Within PET-OMat-S (machine-learned potential), the (11-20) surface of InGaNAs (space group R3m) (9.3 Å slab) is found to have an E_surf of 0.16 J m⁻².
Within EAM (force field), the (001) surface of Al (aluminum) (space group P4_132) (8.7 Å slab) is found to have an E_surf of 0.94 J m⁻². Experimentally, Al (Fm-3m) has a mean surface energy of 1.14 J/m² (at 23-32% of melting temperature, possibly oxidized surface, void annealing).
Within r2SCAN+D3(BJ)-ATM, the (010) surface of Ca3Mg2In3 (space group Immm) (12.3 Å slab) (remark: doubtful: it includes the strain energy of another functional's geometry) is found to have an E_surf of 0.76 J m⁻².
Within optPBE-vdW, the (11-20) surface of AuPd2InSn2 (space group P-3m1) (9.1 Å slab) (remark: doubtful: it includes the strain energy of another functional's geometry) is found to have an E_surf of 0.66 J m⁻².
Within r²SCAN, the (100) surface of Li2SrGeS4 (space group I-42m) (16.3 Å slab) (remark: doubtful: it includes the strain energy of another functional's geometry) is found to have an E_surf of 0.49 J m⁻².
Within PBEsol, the (110) surface of B19 WIr (space group Pmma) (10.5 Å slab) is found to have an E_surf of 3.69 J m⁻².
Within r²SCAN, the (11-20) surface of BaNiF6 (barium hexafluoronickelate(IV)) (space group R-3m) (3.7 Å slab) is found to have an E_surf of 0.33 J m⁻².
The (101) surface of AcOBr (space group P4/nmm) (11.1 Å film) was studied in PBEsol, where its E_surf equals 0.82 J m⁻².
The (010) surface of Cr5Fe3 (space group Cmmm) (3.9 Å slab) was studied in r²SCAN (remark: doubtful: the reference from which the result counts may be unsound), where its E_surf equals 3.01 J m⁻².
Within AM05, the (10-10) surface of MgPb3S2Se2 (space group R-3m) (3.6 Å slab) (remark: doubtful: it includes the strain energy of another functional's geometry) is found to have an E_surf of 0.46 J m⁻².
Within r2SCAN+SOC, the (10-10) surface of Ta2RuAl3 (space group P6_3/mmc) (13.3 Å slab) (remark: doubtful: it includes the strain energy of another functional's geometry) is found to have an E_surf of 2.00 J m⁻².
Within r²SCAN, the (001) surface of Na2CdSiSe4 (space group I-42m) (9.9 Å slab) is found to have an E_surf of 0.76 J m⁻².
The (110) surface of MgHN (space group Ama2) (3.5 Å film) was studied in LAK (remark: doubtful: it includes the strain energy of another functional's geometry), where its E_surf equals 0.98 J m⁻².
Within LDA, the (0001) surface of Ni3Cu2Al (space group P-3m1) (18.5 Å slab) (remark: doubtful: it includes the strain energy of another functional's geometry) is found to have an E_surf of 2.44 J m⁻².
Within MACE-MPA-0 (machine-learned potential), the (100) surface of MgAg2TiSe4 (space group I-4) (8.9 Å slab) is found to have an E_surf of 0.26 J m⁻².
Within HSE06, the (110) surface of post-perovskite calcium tin oxide (12.0 Å slab) is found to have an E_surf of 1.55 J m⁻².
Within TM, the (100) surface of CaAg2Ge2 (space group I4/mmm) (4.3 Å slab) (remark: doubtful: it includes the strain energy of another functional's geometry) is found to have an E_surf of 1.11 J m⁻².
Within r²SCAN, the (110) surface of Si2C (disilicon carbide) (space group I4_1/amd) (5.7 Å slab) (remark: doubtful: the reference from which the result counts may be unsound) is found to have an E_surf of 2.22 J m⁻².
Within EAM (force field), the (0001) surface of Fe7Co2 (space group P-3m1) (21.8 Å slab) is found to have an E_surf of 1.98 J m⁻².
The (11-20) surface of Mg4PtPdGe2 (space group P-6m2) (6.6 Å slab) was studied in MS-B86bl (remark: doubtful: it includes the strain energy of another functional's geometry), where its E_surf equals 0.97 J m⁻².
The (001) surface of VW (space group Fd-3m) (12.2 Å slab) was studied in r²SCAN, where its E_surf equals 3.45 J m⁻².
The (110) surface of Y3Ru2Zn (space group P4/mmm) (9.6 Å slab) was studied in PBEsol, where its E_surf equals 1.46 J m⁻².
Within MACE-MPA-0 (machine-learned potential), the (10-11) surface of Ta7Cr6 (space group R-3m) (12.6 Å film) is found to have an E_surf of 2.57 J m⁻².
Within PBEsol, the (110) surface of Mg4Sc3Ag (space group P4/mmm) (12.3 Å slab) is found to have an E_surf of 1.09 J m⁻².